When the (001) face of manganostibite (Mn7SbO8(AsO4)) is calculated with r2SCAN+U (remark: with the H2O split), the E_ad of H2O on a metal(loid) cation is -1.35 eV and the ΔΔE_ads(CO − H2O) at a metal/metalloid ion site is 0.92 eV.
We ran r2SCAN on delafossite copper(I) gallium oxide (11-20) (on: cation) and found that its E_ad of H2O on a metal(loid) cation is -1.05 eV, its E_ad of NH3 on a metal(loid) cation is -1.26 eV and its ΔΔE_ads(H2O − NH3) at a metal/metalloid ion site is 0.21 eV.
When MgCoAlO4 (001) (Imma) is calculated with r2SCAN, the E_ad of H2O on a metal(loid) cation is -1.02 eV and the E_ad of CO on a metal(loid) cation is -1.41 eV.
When the (001) surface of monoclinic WO3 (P21/c) (on: cation) is calculated with r2SCAN+U, the E_ad of H2O on a metal(loid) cation is -0.99 eV, the E_ad of NH3 on a metal(loid) cation is -1.28 eV and the ΔΔE_ads(H2O − NH3) at a metal/metalloid ion site is 0.29 eV.
We ran r2SCAN+U on dititanium trioxide (130) (Immm) (on: cation) (remark: with the H2O split) and found that its E_ad of H2O on a metal(loid) cation is -0.96 eV and its ΔΔE_ads(H2O − NH3) at a metal/metalloid ion site is 0.09 eV.
We ran r2SCAN+U on ilmenite-type zinc metatitanate (0001) (R-3) (on: cation) and found that its E_ad of H2O on a metal(loid) cation is -0.82 eV, its E_ad of NH3 on a metal(loid) cation is -1.08 eV and its ΔΔE_ads(H2O − NH3) at a metal/metalloid ion site is 0.25 eV.